{"compound": "MoP2", "space_group": "Cmc21", "method": "PET-OMat-S (machine-learned potential)", "remark": "without LO-TO splitting", "highest Γ-point phonon frequency [cm^-1]": 499}
{"compound": "Li2O", "space_group": "Pnma", "system": "-0.5% uniaxial strain along [010]", "method": "r2SCAN", "cell length a [Å]": 5.057, "unit-cell edge length b [Å]": 3.074, "lattice constant c [Å]": 5.818, "mass density [g/cm3]": 2.194, "average nearest-neighbour interatomic distance [Å]": 1.937, "minimum first-shell coordination distance d_min of O [Å]": 1.933, "lab value": "unstrained Li2O (Fm-3m): density 2.013 g/cm³ (given as specific gravity)"}
{"compound": "MgBeZn2O4", "space_group": "P3m1", "method": "r2SCAN", "direction-averaged hole mass mh (harmonic mean) [m_e]": 1.135}
{"compound": "GeSb4Se7", "space_group": "P-3m1", "method": "LDA", "ΔHf [eV atom⁻¹]": -0.26}
{"compound": "Ni3Sn", "space_group": "P63/mmc", "system": "+1.6% biaxial strain in the (0001) plane", "method": "PBEsol", "remark": "without LO-TO splitting", "highest Γ-point phonon frequency [cm^-1]": 276}
{"compound": "tetragonal MoCaS4", "space_group": "I41/a", "method": "PBE0@PBE", "theoretical Eg^dir [eV]": 2.091}
{"compound": "K2NiF4-type VSr2O4", "system": "+1.6% equibiaxial strain in (100)", "method": "PBEsol", "total magnetic moment per atom [μB/atom]": 0.12}
{"compound": "tetragonal AlCo2Ta", "space_group": "P4/mmm", "method": "PET-OMat-S (machine-learned potential)", "remark": "without LO-TO splitting", "highest Γ-point phonon frequency [cm^-1]": 336}
{"compound": "trigonal AlMo2", "space_group": "P-3m1", "method": "PBEsol+DMFT", "theoretical VBM–CBM gap [eV]": 0.00}
{"compound": "LuAlBr4Cl2", "space_group": "C2", "method": "GAM", "mean electronic dielectric constant ε∞": 3.287, "polarization-averaged long-wavelength refractive index": 1.813}
{"compound": "trigonal AlGa4InSb6", "space_group": "P3m1", "system": "uniaxially strained by -4.5% along [11-20]", "method": "r2SCAN", "mean transverse strain ε_trans [%]": 1.139}
{"compound": "1T-niobium diselenide", "method": "GFN1-xTB (tight binding)", "average DOS within approximately ±0.2 eV of the Fermi level [states/eV per atom]": 1.213, "average Fermi velocity [10⁵ m/s]": 2.046}
{"compound": "Ti2AlN", "space_group": "R-3m", "method": "HSEsol", "remark": "doubtful: it includes the strain energy of another functional's geometry", "relative energy E_rel (reference: P63/mmc structure) [meV per atom]": 74.21}
{"compound": "trigonal strontium metaphosphate (SrP2O6)", "space_group": "P-31m", "method": "HSE06", "remark": "doubtful: it includes the strain energy of another functional's geometry", "ΔHf [eV atom⁻¹]": -2.48, "lab value": "SrP2O6 (phase not stated): formation enthalpy -587.5 kcal/mol (derived from vapour pressure data, Knudsen effusion)"}
{"compound": "tetragonal RuTi2Zr", "space_group": "P4/mmm", "method": "HSE06", "remark": "doubtful: it includes the strain energy of another functional's geometry", "ΔHf [eV atom⁻¹]": -0.42}
{"compound": "AlTe", "space_group": "R-3m", "system": "-0.75% biaxial strain in the (0001) plane", "method": "r2SCAN+rVV10", "volume per atom [Å3/atom]": 31.1}